{"formula": "Ca1 Ni4 Si6", "sg": "#121", "xc": "MACE-MPA-0 (machine-learned potential)", "volume [Å³ per atom]": 14.3}